SnGe₂Se₆ [C2/c, #15] by PET-MAD-S 1.6+D3(BJ) (machine-learned potential) -> bulk modulus 23 GPa
Hf₄MoPd₃ [P4/mmm, #123], (110) facet, thickness t = 11.5 Å by r2SCAN+SOC -> D(E) averaged from about 0.2 eV below to about 0.2 eV above E_F 0.918 states/eV per atom